First-principles data

[ωB97X-D3(BJ)] the gas-phase protolysis AlH(CH3)F + HF → AlHF2 + CH4: Al–C interatomic distance for the bond that reacts in the first reactant = 1.94 Å, Al-C Mayer BO (reacting bond, reactant 1) = 1.09, Hirshfeld partial charge on the Al atom of the first reactant = 0.63 e, H–F bond length (reacting bond, second reactant) = 0.93 Å, H–F Mayer bond order in the second reactant (reacting bond) = 0.97
[HSE06] Si vacancy near the SiO2/Si0.75Ge0.25(110) interface (Si0.75Ge0.25 strained to Si), 6.5 Å from interface 2 on the Si0.75Ge0.25 side, at a site with 2 Ge and 2 Si nearest neighbours (remark: one site in one model): total spin magnetisation in charge state -1 = 1 Bohr magnetons, minimum cross-vacancy Si-Ge distance, q = -1 = 2.81 Å, highest Hirshfeld atomic spin density, on Si, q = -1 = 0.28 Bohr magnetons
[r2SCAN with HSE06 band edges] ordered In0.25Al0.75As (P-43m), point defect Rh_Al, ordered alloy (remark: less sure for a partly filled d or f shell; may be too deep): E(−/0) - E_VBM = 1.20 eV, E_CBM - E(−/0) = 0.95 eV, E(2−/−) - E_VBM = 1.84 eV, E_CBM - E(2−/−) = 0.31 eV
[RPBE ΔSCF on r2SCAN+rVV10 geometries] Ir(111), with a quarter layer of O in fcc hollows (2×2), F atom (bonded to S; F-S 1.57 Å; one of 2 alike) of intact adsorbed SF4, coverage 0.98 per nm² (remark: its lab check passed, but had no case like this; at best metastable, as a reacted form is lower): EB(F 1s) (EF = 0, calibrated to one experimental line) = 686.08 eV
[r2SCAN+rVV10] CF4 on a-HfO2 with 6.7 F per nm², intact molecule, surface coverage 0.84 nm^-2 (remark: one small patch, and a learned potential made the glass; the surface is metastable, as it has a lower form): min. d(F–Hf), adsorbate F to surface Hf = 2.74 Å, largest Δr(C–F) upon adsorption = 0.024 Å
[r2SCAN] α-quartz SiO2 (P3221), Sn on Si's site next to interstitial F, in its lowest form at each charge (remark: the supercell may bias an open shell's anisotropy; not checked against measurements): formation energy sensitivity to equibiaxial tensile strain in the (001) plane for the defect with charge 0, ∂E_form/∂ε = -162 meV/%, rate of change of the formation energy with uniaxial-stress tensile strain along [100], q = 0, lowest value over orientations = -90 meV/%, dE_f/dε for uniaxial stress ∥ [100] (ε > 0 in tension, q = 0, max. over orientations) = -45 meV/%
[PBE0-D3(BJ) on r2SCAN+rVV10 geometries] a-SiC:H with 42 at.% H (modeled as Si40C44H60), reaction Si-CH3 + H2S → Si-SH + CH4 of one molecule with one Si-CH3 bond, for cleavage of one typical Si–C bond of length 1.86 Å, Si center bound to 4 C, departing C bound to 3 H and 1 Si, angles at C of 107°, 113° and 114° to the bond (remark: the same calculation in r2SCAN+rVV10 missed its lab check on reaction energies; the glass is a bond-switching model): overall reaction energy from the separated molecule and glass to the reacted glass and gaseous by-product (negative if exothermic) = -0.91 eV
[harmonic transition-state theory on r2SCAN+rVV10//rev-vdW-DF2] CHCHNH2(ads) → CHCHNH(ads) + H(ads) on Al-terminated Ni2Al3(10-11) (remark: the same calculation in rev-vdW-DF2 missed its lab check on barriers): lg(k_fwd/s⁻¹) at 200 °C = 3.2, lg(k_fwd/s⁻¹) at 300 °C = 5.1, lg(k_fwd/s⁻¹) at 400 °C = 6.4, common logarithm of the rate constant of the back reaction in s⁻¹ per site, at 300 °C and unit coverages = -1.5
[r2SCAN+rVV10] clean (111) surface of platinum, surface Pt atom (bonded to 9 Pt, and to As of the adsorbate; 0.1 Å above the adsorbate-free surface's top heavy atom; one of 2 alike) beside reacted AsH3 (split into As (on Pt) and 3 × H (on Pt)), surface coverage 0.94 nm⁻² (remark: other products may be lower): d_min(Pt–Pt) = 2.74 Å, length of the longest platinum–platinum bond = 2.92 Å, Pt–As bond length to the adsorbate = 2.37 Å
[HSE06] beta-Si3N4, point defect Ir_Si, charge 0, spin 1/2, about Cs symmetry, nucleus: Si with 4 N at 1.71 to 1.76 Å, 2.97 Å from the atom with the most spin, mean of 2 alike: atomic spin population (Voronoi partitioning) = 0.005 electrons, s contribution to the site's PAW-sphere spin magnetisation = 0.002 electrons, PAW-sphere p spin population of the atom = 0.001 electrons, integrated d spin density inside the atomic PAW sphere = 0.001 electrons
[r2SCAN + T-matrix and Boltzmann transport] rutile GeO2 (P42/mnm), interstitial Al, charge +3, no free-carrier scattering, 1e20 defects/cm³, averaged over directions (remark: this method missed its lab check on dopants that give free carriers; the defect's scattering is probably a little low): κL (300 K, massless defect, IFC perturbation only) = 31.2 W m⁻¹ K⁻¹
[r2SCAN] a-InGaZnO (In:Ga:Zn = 1:1:2), Zn atom (bonded to 4 O and 1 H; to 4 O without the defect; 1.74 Å from the defect) at an O vacancy holding two H (charge +2; as one H on metal and a hydroxyl; the missing O was bonded to 1 In, 1 Ga and 2 Zn; nearest metals Zn at 2.0 Å, Zn at 2.0 Å, In at 2.2 Å, Ga at 2.4 Å and Zn at 3.4 Å) (remark: not checked against measurements; a learned potential made the glass; without the cell's charged background, about 0.2 eV higher per unit of positive charge; with the core hole its sign may differ): initial-state Zn 1s core-level binding energy shift relative to the Zn average in the defect-free film = 1.26 eV, defect-induced initial-state shift in the Zn 1s binding energy of the same atom = 1.07 eV